Computed values

| Compound | Functional | Remark | Dissociation energy at 0 K [eV] |
|---|---|---|---|
| gas-phase dissociation NbCl4(OtBu) → NbCl4 + OtBu | B2GP-PLYP-D3(BJ)//ωB97X-D3(BJ) | not checked against measurements | 3.73 |